First-principles data

With PET-OMat-S (machine-learned potential), we obtain for the (111) surface of Ni (space group Fm-3m) (4.0 Å film) an E_surf of 2.02 J/m2. Measurements on Ni (Fm-3m) find a mean surface energy of 2.28 J/m².
With r2SCAN, we obtain for the (110) face of L10 CuNi (thickness t = 8.7 Å) a WF of 4.87 eV.
Calculations on the (001) face of Co3Pd2 intermetallic (space group C2/m, monoclinic) (thickness t = 8.2 Å) with PBEsol yield a calculated E_gap of 0.00 eV.
Calculations on MoSSe (space group P3m1, trigonal) with r²SCAN+D3(BJ) yield a volume of 19.1 Å³ per atom.